Task: estimate the r²SCAN+rVV10 result for amorphous Ge$_{15}$S$_{21}$Sb$_{17}$Te$_{47}$ (remark: a learned potential made the glass; this method failed its lab check; its conductivities tend to be low).
Answer: κ$_{AF}$ at 100 K 0.124 W/m·K, κ$_{AF}$ at 150 K 0.129 W/m·K, κ$_{AF}$ at 200 K 0.131 W/m·K, κ$_{AF}$ at 250 K 0.132 W/m·K, κ$_{AF}$ at 400 K 0.134 W/m·K and κ$_{AF}$ at 500 K 0.134 W/m·K

Task: estimate the r²SCAN+rVV10 result for amorphous Hf$_{0.77}$Al$_{0.15}$Zr$_{0.08}$O$_{1.925}$ (remark: a learned potential made the glass).
Answer: average BEC of Al 2.99 e, average BEC of Hf 4.96 e, average BEC of O -2.43 e and average BEC of Zr 4.99 e

Task: estimate the r²SCAN+rVV10 result for amorphous (B$_2$O$_3$)$_{0.71}$(BaO)$_{0.2}$(Al$_2$O$_3$)$_{0.09}$ (remark: a learned potential made the glass).
Answer: compressional wave velocity 4.21 km s⁻¹ and transverse sound velocity 2.37 km s⁻¹

Task: estimate the r²SCAN+rVV10 result for amorphous Zn$_{0.44}$Si$_{0.3}$W$_{0.2}$In$_{0.06}$O$_{1.73}$ (remark: a learned potential made the glass).
Answer: electronic dielectric constant 3.20 and static dielectric constant κ 9.84

Q: What does r²SCAN+rVV10 give for amorphous Al$_{0.51}$Si$_{0.29}$Ca$_{0.2}$O$_{1.545}$ (remark: a learned potential made the glass)?
A: The electronic dielectric constant is 2.61 and the static dielectric constant κ is 7.90.

Task: estimate the r²SCAN+rVV10 result for amorphous Y$_{0.49}$Hf$_{0.28}$Ta$_{0.23}$O$_{1.87}$ (remark: a learned potential made the glass).
Answer: electronic dielectric constant 4.15 and static dielectric constant κ 20.6

Task: estimate the r²SCAN+rVV10 result for amorphous Zr$_{0.59}$Nb$_{0.11}$Te$_{0.3}$O$_{2.055}$ (remark: a learned potential made the glass).
Answer: density (d) 5.220 g cm⁻³, Young's modulus E 90.485 GPa, mean cation coordination number 5.608, average bond length d$_{avg}$ 2.073 angstrom and energy of formation -2.799 eV atom⁻¹

Q: What does r²SCAN+rVV10 give for amorphous Zn41Ga32In27 oxide (remark: a learned potential made the glass)?
A: The 300 K min. thermal conductivity (Cahill-Pohl) is 0.94 W/m·K, the high-temperature k$_{min}$ from the Cahill model is 1.1 W/m·K, the compressional wave velocity is 5.05 km s⁻¹ and the transverse sound velocity is 2.58 km s⁻¹.

Q: What does HSE06 hybrid DFT give for electrons trapped by the film itself in amorphous O$_{0.6}$Y$_{0.4}$ (remark: this method missed its lab check; a learned potential made the glass)?
A: The σ of the vertical level E − E$_V$ over sites, q = -1 → 0 is 0.22 eV and the σ of the vertical level E − E$_V$ over sites, q = -2 → -1 is 0.23 eV.

Q: What does r²SCAN+rVV10 give for amorphous Al$_{0.69}$Y$_{0.31}$O$_{1.5}$ (remark: a learned potential made the glass)?
A: The density (d) is 3.843 g cm⁻³, the Young's modulus E is 118.338 GPa, the mean cation coordination number is 5.029, the average bond length d$_{avg}$ is 2.001 angstrom and the energy of formation is -3.422 eV atom⁻¹.

Task: estimate the r²SCAN+rVV10 result for amorphous Si68Al22Ti10 oxide (remark: a learned potential made the glass).
Answer: density (d) 2.450 g cm⁻³, Young's modulus E 71.905 GPa, mean cation coordination number 4.086, average bond length d$_{avg}$ 1.673 angstrom and energy of formation -3.029 eV atom⁻¹

Task: estimate the r²SCAN+rVV10 result for amorphous C$_{0.59}$H$_{0.41}$ (ρ = 1.718 g/cm³) (remark: a learned potential made the glass; this method failed its lab check; its conductivities tend to be low).
Answer: thermal conductivity at 300 K from Allen-Feldman theory 0.969 W/m·K and thermal diffusivity (300 K) 0.552 mm²/s